Compound; Case; Theory; Remark; Result
first TS on the Si–N cleavage pathway for attack of HF together with H3O⁺ on the SiBN model cluster Si(NH2)3-NHBH2 in water; "3 further explicit waters, etchant at 1 mol/L, its parts already together, associative path; at this point: Si-O forms"; ωB97M-V/SMD//B3LYP-D4; -; "Si-N Wiberg bond order (bond to the leaving group) 0.79; intrinsic atomic orbital charge on the central Si 1.81 e; intrinsic atomic orbital charge on the leaving N -0.97 e; Si-O Wiberg bond order (forming bond) 0.06"
the second transition state in the aqueous cleavage of the Si-N bond of Si(NHSiH3)2(OH)-NHSiH3 (a cluster model of silicon nitride) by water (helped by F⁻); "3 further explicit waters, etchant at 1 mol/L, associative path; at this point: 2 H transfers"; ωB97M-V/SMD//B3LYP-D4; -; "Si-N Wiberg bond order (bond to the leaving group) 0.58; intrinsic atomic orbital charge on the central Si 1.73 e; intrinsic atomic orbital charge on the leaving N -1.07 e"
third saddle point on the path by which H3PO4 cleaves the Si–N bond of the silicon nitride model compound SiF3-N(SiH3)2 in water; "3 further explicit waters, etchant at 1 mol/L, associative path; at this point: Si-N breaks"; ωB97M-V/SMD//B3LYP-D4; -; "Si-N Wiberg bond order (bond to the leaving group) 0.16; intrinsic atomic orbital charge on the central Si 2.08 e; intrinsic atomic orbital charge on the leaving N -1.17 e"
sixth transition state in the aqueous cleavage of the Si-N bond of SiF3-N(SiH3)2 (a cluster model of silicon nitride) by NH2O⁻; "3 further explicit waters, etchant at 1 mol/L, associative path; at this point: Si-N breaks"; ωB97M-V/SMD//B3LYP-D4; -; "Si-N Wiberg bond order (bond to the leaving group) 0.18; intrinsic atomic orbital charge on the central Si 1.94 e; intrinsic atomic orbital charge on the leaving N -1.13 e"
the first transition state in the aqueous cleavage of the Si-N bond of Si(NH2)2-NH in the ring Si(NH2)2NH(SiH2NH)2 (a cluster model of silicon nitride) by HF2⁻; "3 further explicit waters, etchant at 1 mol/L, associative path; at this point: Si-F forms"; ωB97M-V/SMD//B3LYP-D4; -; "Si-N Wiberg bond order (bond to the leaving group) 0.75; intrinsic atomic orbital charge on the central Si 1.74 e; intrinsic atomic orbital charge on the leaving N -1.20 e; Si-F Wiberg bond order (forming bond) 0.16"
the second intermediate in the aqueous cleavage of the Si-N bond of Si(NH2)F2-NHSiH3 (a cluster model of silicon nitride) by F⁻; "3 further explicit waters, etchant at 1 mol/L, associative path; at this point: adduct"; ωB97M-V/SMD//B3LYP-D4; -; "Si-N Wiberg bond order (bond to the leaving group) 0.74; intrinsic atomic orbital charge on the central Si 1.87 e; intrinsic atomic orbital charge on the leaving N -1.19 e; Si-O Wiberg bond order (new bond) 0.69"
first transition state in the aqueous cleavage of the Si-N bond of SiF3-NHSiH3 (a cluster model of silicon nitride) by water (helped by NH4⁺); "3 further explicit waters, etchant at 1 mol/L, associative path; at this point: Si-O forms"; ωB97M-V/SMD//B3LYP-D4; -; "Si-N Wiberg bond order (bond to the leaving group) 0.85; intrinsic atomic orbital charge on the central Si 2.03 e; intrinsic atomic orbital charge on the leaving N -1.20 e; Si-O Wiberg bond order (forming bond) 0.13"
TS3 of the aqueous Si(NHSiH3)2(NH2)-NHSiH3 + H2O reaction assisted by H3PO4 (Si–N cleavage, cluster model of SiN_x); "3 further explicit waters, etchant at 1 mol/L, associative path; at this point: Si-N breaks"; ωB97M-V/SMD//B3LYP-D4; -; "Si-N Wiberg bond order (bond to the leaving group) 0.17; intrinsic atomic orbital charge on the central Si 1.78 e; intrinsic atomic orbital charge on the leaving N -0.98 e"
second transition state in the aqueous cleavage of the Si-N bond of Si(NH2)2(OH)-NHSiH3 (a cluster model of silicon nitride) by HF with HCl; "3 further explicit waters, etchant at 1 mol/L, its parts already together, associative path; at this point: Si-O forms"; ωB97M-V/SMD//B3LYP-D4; the vibrations don't confirm a saddle; "Si-N Wiberg bond order (bond to the leaving group) 0.74; intrinsic atomic orbital charge on the central Si 1.84 e; intrinsic atomic orbital charge on the leaving N -1.21 e; Si-O Wiberg bond order (forming bond) 0.10"
fourth transition state in the aqueous cleavage of the Si-N bond of Si(CH3)(NH2)2-NHSiH3 (a cluster model of SiCN) by acid hydrolysis with H3O⁺; "3 further explicit waters, etchant at 1 mol/L, associative path; at this point: Si-N breaks"; ωB97M-V/SMD//B3LYP-D4; -; "Si-N Wiberg bond order (bond to the leaving group) 0.15; intrinsic atomic orbital charge on the central Si 1.72 e; intrinsic atomic orbital charge on the leaving N -0.99 e"
third intermediate in the aqueous cleavage of the Si-N bond of Si(NH2)3-NH2 (a cluster model of silicon nitride) by H3PO4 with H3O⁺; "3 further explicit waters, etchant at 1 mol/L, its parts already together, associative path; at this point: adduct"; ωB97M-V/SMD//B3LYP-D4; -; "Si-N Wiberg bond order (bond to the leaving group) 0.46; intrinsic atomic orbital charge on the central Si 1.76 e; intrinsic atomic orbital charge on the leaving N -0.76 e; Si-O Wiberg bond order (new bond) 0.76"
the third intermediate in the aqueous cleavage of the Si-N bond of Si(NH2)2F-NH2 (a cluster model of silicon nitride) by HF with H3O⁺; "3 further explicit waters, etchant at 1 mol/L, its parts already together, associative path; at this point: adduct"; ωB97M-V/SMD//B3LYP-D4; -; "Si-N Wiberg bond order (bond to the leaving group) 0.46; intrinsic atomic orbital charge on the central Si 1.86 e; intrinsic atomic orbital charge on the leaving N -0.75 e; Si-O Wiberg bond order (new bond) 0.44"